| Formula | Space group | System | Theory | Remark | Result |
|---|---|---|---|---|---|
| O dangling bond (backed by two Hf) with F in place of the O near the interface of amorphous HfO2 on monolayer WSe2 | - | distance from interface 2 into the amorphous HfO2: 1.0 Å | HSE06+D3(BJ) | one site in one model | distance from the F atom to its nearest bonded neighbor, Hf, in the 0 charge state 2.038 angstrom |
| SiMe3(NMe2) adsorbed on 4H-SiC(000-1), with one H on each top C atom | - | coverage 1.02 per nm², intact | r2SCAN+rVV10 | - | surface preparation energy (distortion to the adsorption geometry) 0.00 eV; adsorbate strain energy (distortion/interaction analysis) 0.00 eV; adsorbate-surface interaction energy relative to the deformed fragments -0.49 eV; nonlocal vdW term of the adsorption energy -0.40 eV |
| ligand redistribution ScHCl2(g) + AlH3(g) → ScH2Cl(g) + AlH2Cl(g) | - | - | ωB97M-V//ωB97X-D3(BJ) | not checked against measurements | 298 K reaction enthalpy 59.7 kJ/mol; Gibbs free energy of the products relative to the reactants at 100 °C and 1 bar 55.4 kJ/mol; Gibbs free energy of the products relative to the reactants at 200 °C and 1 bar 53.9 kJ/mol; Gibbs free energy of the products relative to the reactants at 300 °C and 1 bar 52.3 kJ/mol; Gibbs free energy of the products relative to the reactants at 400 °C and 1 bar 50.7 kJ/mol |
| hydroxylated monoclinic ZrO2(-111), with 4.5 bridging OH per nm² | - | Hf atom (bonded to 3 N and 2 C, and to 2 O of the surface) of intact adsorbed HfCp(NMe2)3, coverage 0.75 per nm² | r2SCAN ΔSCF on r2SCAN+rVV10 geometries | not checked against measurements; partly dissociated, with a bond stretched by over 18%; at best metastable, as a reacted form is lower; a bond of the surface opens; less sure for a transition metal in a compound | Hf 4f7/2 core-electron binding energy shift (ΔCEBE) from Hf attached to 3 N and 5 C in gaseous (C5H5)Hf[N(CH3)2]3 0.21 eV; initial-state part of the Hf 4f7/2 shift (relative to Hf bonded to 3 N and 5 C in gaseous HfCp(NMe2)3) 1.24 eV; final-state (screening) part of the Hf 4f7/2 shift (relative to Hf bonded to 3 N and 5 C in gaseous HfCp(NMe2)3) -1.03 eV |
| hexagonal lanthana | - | pair made of Hf incorporated on the La sublattice and a La vacancy, lowest formation energy configuration for each q | HSE06 | an unsure charge correction; not checked against measurements | pressure coefficient of the energy separation from the VBM up to the (-2/-3) level 2 meV/GPa; pressure coefficient of EC − ε(-2/-3) 3 meV/GPa |
| HfO2 (polar orthorhombic, Pca2_1) with Sr on 3.12% of cation sites and O-site vacancies of which 1.56% of O sites are compensating and 3.12% uncompensated | - | zero pressure, one Hf31SrO61 SQS | HSE06 | not checked against measurements | one third of the trace of the static dielectric tensor at fixed strain 21.2; average ion-clamped dielectric constant ε∞ 4.66; εa at fixed strain (static, long axis) 18.9; constant-strain static dielectric constant, b-axis component 22.3; static dielectric tensor component ε33 at fixed strain, with 3 along the polar axis c 22.6 |
| monoclinic HfO2 | P21/c | Ca on Hf's site next to Zr on Hf's site, charge -1, spin 1/2, about C1 symmetry, nucleus: O with 1 O at 2.13 Å and 4 Hf at 2.21 to 2.34 Å, 2.13 Å from the atom with the most spin | r2SCAN on HSE06 geometries | this charge is never the stable one; in a test radical the isotropic part was over 25% off the all-electron value | isotropic hyperfine interaction with the oxygen-17 nucleus -84.4 MHz; A_dip(¹⁷O) (A∥ = A_iso + 2A_dip) -57.0 MHz |
| Ge dangling bond back-bonded to two Ge and one O near the GeO2/Ge(001) interface | - | 0.9 Å into the Ge from interface 1, total charge 0, reaction: among the atoms of Ge-H + HCl, a step that breaks Ge-H and O-H and forms Ge-Cl and H-H | HSE06 | one path at one site in one model; a more direct path may be much lower; not checked against measurements | energy of the activated complex (ref. charge-neutral passivated site alone and free HCl) 1.85 eV |
| H2 adsorbed on Ru(0001) precovered with 3.1 Me-amd per nm² | - | 1.59 nm² cell, Me-amd: N,N'-dimethylacetamidinate | rev-vdW-DF2 | this method missed its lab check on clean surfaces; an adsorbed state may be short-lived | surface binding energy of the adsorbate, Eb (negative if bound) -0.35 eV |
| MoO2F2* + Zn* → MoO2F* + ZnF* on Mo(110) (14.3 Zn/nm² precoverage) | - | 1.12 nm² of surface per periodic cell | harmonic transition-state theory on RPBE//rev-vdW-DF2 | the barrier may be too low, as DFT didn't follow the whole path; only an estimate, as no saddle converged; may be too fast, as any rise to the separated fragments isn't counted | base-10 logarithm of the per-site forward rate constant in s⁻¹ at 200 °C and unit coverages 9.3; base-10 logarithm of the per-site forward rate constant in s⁻¹ at 300 °C and unit coverages 9.9; base-10 logarithm of the per-site forward rate constant in s⁻¹ at 400 °C and unit coverages 10.3 |
| amorphous mixed oxide of indium, gallium and zinc in the atomic proportions 1:4:1 | - | O atom (bonded to 3 Ga and 1 Zn; 3.06 Å from the defect) at interstitial H (charge +1; as a hydroxyl; nearest metals Zn at 2.5 Å, Ga at 2.6 Å, In at 2.6 Å, Ga at 2.8 Å and Ga at 2.8 Å) | r2SCAN | not checked against measurements; a learned potential made the glass; includes a lasting rearrangement of the glass; without the cell's charged background, about 0.2 eV higher per unit of positive charge; with the core hole its sign may differ | O 1s binding energy shift in the initial-state approximation, relative to the O mean in the pristine film -0.37 eV; initial-state ΔBE(O 1s) vs. the same atom without the defect 0.26 eV |
| protolytic elimination of HF from Rh(NH2)2F4 + NH3 to form Rh(NH2)3F3 in the gas phase | - | - | transition-state theory with Eckart tunneling on r2SCAN-D4//ωB97X-D3(BJ) | the same calculation in ωB97M-V missed its lab check on rates; needs a change of spin, so may be far slower | log₁₀ of the high-pressure limiting rate coefficient in cm³ molecule⁻¹ s⁻¹ for the quartet channel at 100 °C -19.5; log₁₀ of the high-pressure limiting rate coefficient in cm³ molecule⁻¹ s⁻¹ for the quartet channel at 200 °C -18.0; log₁₀ of the high-pressure limiting rate coefficient in cm³ molecule⁻¹ s⁻¹ for the quartet channel at 300 °C -17.0; log₁₀ of the high-pressure limiting rate coefficient in cm³ molecule⁻¹ s⁻¹ for the quartet channel at 400 °C -16.2 |